- hydroxylated monoclinic HfO2 (001) facet with 7.6 μ-OH groups per nm², surface O atom (bonded to H and 2 Hf, and to Ti of the adsorbate; 0.1 Å above the adsorbate-free surface's top heavy atom) beside the adsorbed product of the step O-H* + Ti(OiPr)4 → O-Ti(OiPr)3* + iPrOH, adsorbed at a surface density of 0.95 × 10¹⁴ per cm²: PBEsol ΔSCF on r²SCAN+rVV10 geometries (remark: its lab check passed, but had no case like this; the product may have lower forms) core-level O 1s binding energy (from the vacuum level of the adsorbate-free surface, calibrated to one measured line) 537.18 eV, core-level O 1s binding-energy shift (relative to the substrate's own line) 1.77 eV
- α-cristobalite SiO2(101) with 4.9 Q³ silanols/nm², surface O atom (bonded to H and Si, and to Hf of the adsorbate; level with the adsorbate-free surface's top heavy atom) beside the adsorbed product of the step O-HfCl3* + Me2NNH2 → O-HfCl2(NHNMe2)* + HCl (earlier: HfCl4 binds at O-H and loses Cl as HCl), adsorbed at a surface density of 0.61 × 10¹⁴ per cm²: r²SCAN ΔSCF on r²SCAN+rVV10 geometries (remark: its lab check passed, but had no case like this; the product may have lower forms) core-level O 1s binding energy (from the vacuum level of the adsorbate-free surface, calibrated to one measured line) 539.19 eV, core-level O 1s binding-energy shift (relative to the substrate's own line) 1.21 eV, initial-state part of the O 1s shift (relative to the substrate's own line) 1.07 eV, final-state (screening) part of the O 1s shift (relative to the substrate's own line) 0.14 eV
- surface-hydroxylated (0001) α-Al2O3 (areal density of bridging OH = 15.3 nm⁻²), O atom (in a molecule with no bond to the surface; bonded to H and O; accepting an H bond from O, donating an H bond to O) of intact adsorbed H2O2, adsorbed at a surface density of 0.73 × 10¹⁴ per cm²: r²SCAN ΔSCF on r²SCAN+rVV10 geometries (remark: less sure, as electrons probably drifted into a level that the hole pulls down) core-level O 1s binding energy (from the vacuum level of the adsorbate-free surface, calibrated to one measured line) 538.21 eV, core-level O 1s binding-energy shift (relative to the substrate's own line) 3.97 eV, final-state (screening) part of the O 1s shift (relative to the substrate's own line) 1.01 eV
- (0001)-oriented β-Si3N4 with surface concentrations of 6.0 × 10¹⁴ NH2/cm² and 6.0 × 10¹⁴ NH/cm², O atom (in a molecule with no bond to the surface; bonded to C; accepting an H bond from N) of intact adsorbed EtCOOH, adsorbed at a surface density of 0.67 × 10¹⁴ per cm²: r²SCAN ΔSCF on r²SCAN+rVV10 geometries (remark: its lab check passed, but had no case like this) core-level O 1s binding energy (from the vacuum level of the adsorbate-free surface, calibrated to one measured line) 535.68 eV
- hydroxylated anatase TiO2(001) slab with 4.7 terminally bound OH per nm² of surface, surface O atom (bonded to Ti, and to Si of the adsorbate; accepting an H bond from O; 0.1 Å above the adsorbate-free surface's top heavy atom) beside the adsorbed product of the step O-H* + SiH3(NiPr2) → O-SiH3* + HNiPr2, adsorbed at a surface density of 0.78 × 10¹⁴ per cm²: HSE06 ΔSCF on r²SCAN+rVV10 geometries (remark: its lab check passed, but had no case like this; the real surface's full reconstruction is left out; the product may have lower forms) core-level O 1s binding energy (from the vacuum level of the adsorbate-free surface, calibrated to one measured line) 536.64 eV, core-level O 1s binding-energy shift (relative to the substrate's own line) 0.88 eV
- fluorinated wurtzite ZnO(10-10) with 11.9 F per nm², surface O atom (bonded to 2 Zn, and to Si of the adsorbate; 1.3 Å below the adsorbate-free surface's top heavy atom) beside reacted SiCl4 (split into Cl3Si (on O) and Cl (on Zn)), adsorbed at a surface density of 0.75 × 10¹⁴ per cm²: r²SCAN ΔSCF on r²SCAN+rVV10 geometries (remark: its lab check passed, but had no case like this; the surface is metastable, as it has a lower form; other products may be lower) core-level O 1s binding energy (from the vacuum level of the adsorbate-free surface, calibrated to one measured line) 538.47 eV, core-level O 1s binding-energy shift (relative to the substrate's own line) 1.30 eV, initial-state part of the O 1s shift (relative to the substrate's own line) 0.49 eV, final-state (screening) part of the O 1s shift (relative to the substrate's own line) 0.81 eV
- amorphous Al2O3 sandwiched between two Pt(111) electrodes, O atom (bonded to 3 Al at 1.84 to 2.27 Å and 1 Pt at 2.12 Å; 2.5 Å into the amorphous Al2O3 from the electrode's outer plane) in a stack: r²SCAN ΔSCF (remark: atoms' shifts narrowly missed their lab check; one small model of the interface; the oxide's binding energies are probably too high) core-level O 1s binding energy (from the Fermi level, calibrated to one measured line) 529.51 eV
- hydroxylated β-Ga2O3(010) surface with 5.8 terminal and 5.8 bridging OH groups per nm², surface O atom (bonded to H and Ga, and to Ga of the adsorbate; 0.3 Å below the adsorbate-free surface's top heavy atom) beside the adsorbed product of the step O-GaEt2* + N2O → O-GaEt(OEt)* + N2 (earlier: GaEt3 binds at O-H and loses Et as C2H6), adsorbed at a surface density of 0.73 × 10¹⁴ per cm²: PBEsol ΔSCF on r²SCAN+rVV10 geometries (remark: its lab check passed, but had no case like this; the product may have lower forms) core-level O 1s binding energy (from the vacuum level of the adsorbate-free surface, calibrated to one measured line) 537.72 eV, core-level O 1s binding-energy shift (relative to the substrate's own line) 1.95 eV
- hydroxylated monoclinic ZrO2 (-111) facet with 4.5 μ-OH groups per nm², surface O atom (bonded to 3 Zr, and to Si of the adsorbate; 0.9 Å below the adsorbate-free surface's top heavy atom) beside intact adsorbed SiF4, adsorbed at a surface density of 0.75 × 10¹⁴ per cm²: r²SCAN ΔSCF on r²SCAN+rVV10 geometries (remark: its lab check passed, but had no case like this; a bond of the surface opens) core-level O 1s binding energy (from the vacuum level of the adsorbate-free surface, calibrated to one measured line) 535.21 eV, core-level O 1s binding-energy shift (relative to the substrate's own line) 0.55 eV, initial-state part of the O 1s shift (relative to the substrate's own line) 0.01 eV, final-state (screening) part of the O 1s shift (relative to the substrate's own line) 0.54 eV
- orthorhombic Hf0.5Zr0.5O2 between W(001) electrodes with 6.0 more O per nm², O atom (bonded to 1 Si at 1.70 Å, 2 Hf at 2.19 to 2.28 Å and 1 Zr at 2.33 Å; bonded to the added Si; 4.4 Å into the orthorhombic Hf0.5Zr0.5O2 from the electrode's outer plane that the polarization points towards) at Si on Zr's site (3.5 Å into the orthorhombic Hf0.5Zr0.5O2 from the electrode's outer plane that the polarization points towards) in a stack: PBEsol ΔSCF on r²SCAN geometries (remark: atoms' shifts narrowly missed their lab check; one small model of the interface; the stack has a lower, rebuilt form; atoms move off their sites; the oxide's binding energies are probably too high) core-level O 1s binding energy (from the Fermi level, calibrated to one measured line) 532.47 eV
- OH-terminated amorphous InGaZnO4 (6.9 OH nm⁻²), surface O atom (bonded to Ga, and to W of the adsorbate; 0.5 Å below the adsorbate-free surface's top heavy atom) beside the adsorbed product of the step O-H* + O-W(NtBu)2(NMe2)* → (O)2W(NtBu)2* + HNMe2 (earlier: W(NtBu)2(NMe2)2 binds at O-H and loses NMe2 as HNMe2), adsorbed at a surface density of 0.86 × 10¹⁴ per cm²: r²SCAN ΔSCF on r²SCAN+rVV10 geometries (remark: its lab check passed, but had no case like this; one small patch, and a learned potential made the glass; the surface is metastable, as it has a lower form; the product may have lower forms) core-level O 1s binding energy (from the vacuum level of the adsorbate-free surface, calibrated to one measured line) 535.46 eV, core-level O 1s binding-energy shift (relative to the substrate's own line) 0.91 eV, initial-state part of the O 1s shift (relative to the substrate's own line) 0.64 eV, final-state (screening) part of the O 1s shift (relative to the substrate's own line) 0.27 eV
- chlorine-passivated Si0.5Ge0.5(100)-2×1 surface (one Cl on each dimer atom), O atom (in O3Ru; bonded to Ru, and to 2 Si of the surface) of reacted RuO4 (split into O2Ru (on Ge and Si), O (on Ge and Si) and O (on Si)), adsorbed at a surface density of 0.82 × 10¹⁴ per cm²: PBEsol ΔSCF on r²SCAN+rVV10 geometries (remark: its lab check passed, but had no case like this; one random arrangement of the alloy; other products may be lower) core-level O 1s binding energy (from the vacuum level of the adsorbate-free surface, calibrated to one measured line) 537.91 eV